At the PBEsol+D3 level, the (11-20) surface of InAlPAs (space group R3m) (4.1 Å film) shows a VBM depth below vacuum of 5.50 eV.
At the DFT (r2SCAN) level, the TaW (110) surface (space group Cmme, orthorhombic) (film 9.2 angstroms in thickness) shows a γ$_{surf}$ of 3.34 J m-2.
According to DFT-LDA, a substitutional Al impurity at the Ni site (site 5 of 7) in MnFe$_{2}$Pd$_{2}$Ni$_{7}$ (space group Pm, monoclinic) (x_Al = 14.3%) has a density of states within about 0.4 eV of the Fermi energy of 0.886 states/eV per atom, a spin polarisation in the vicinity of the Fermi level of -42.04 %, a total magnetic moment per cell of 13.13 μ_B and a largest atomic spin magnetic moment of 3.354 μ_B.
According to DFT (PBEsol), the (100) surface of CoNiAl2 (space group Pmma) (4.0 Å film) has a γ$_{surf}$ of 2.11 J m-2.
According to DFT (PBEsol), a substitutional C impurity at the Ge site (next to 2 Ge and 2 Si) in SiGe (space group I$\bar{4}$m2, tetragonal) (biaxial ε$_{∥}$ = -0.8% on (001), doping level 1/15) has a substitution energy E$_{sub}$ of 1.44 eV.
According to PBE+D3(BJ), a sheet of SnPt2SSe5 (space group Cm) (2 layers) has a mean nearest-neighbor separation of 2.504 Å, a vertical height h between the lowest and highest atoms of 8.477 Å and an average interlayer distance d of 5.405 Å.
At the DFT-LDA level, a sheet of 1T-SnSe$_{2}$ (3L) shows a hole effective mass m$_{h}$* harmonically averaged over directions of 1.208 mₑ.
At the DFT (PBEsol) level, K$_{3}$RbTa$_{4}$O$_{12}$ (space group C2, monoclinic) shows a formation energy of -2.71 eV atom⁻¹.
At the PET-OMat-S (machine-learned potential) level, B substituting for Si in Ge7Si (space group P3m1) (1 in 4) shows a substitution energy E$_{sub}$ of 1.00 eV.
According to SevenNet-0 (machine-learned potential), Bi substituting for Se (site 2 of 4) in Pt5S2Se8 (space group P-3m1) (1 in 32) (remark: doubtful: it includes the strain energy of another functional's geometry) has a substitution energy E$_{sub}$ of 0.01 eV.
According to DFT (PBEsol), the (10-10) surface of Ti2CrN3 (space group P-3m1) (7.7 Å film) has a density of states within about 0.2 eV of the Fermi energy of 0.433 states/eV per atom and a spin polarisation in the vicinity of the Fermi level of 11.96 %.
At the DFT-LDA level, SnSiGe$_{2}$ (space group R3m, rhombohedral) shows a density of states within about 0.4 eV of the Fermi energy of 0.098 states/eV per atom.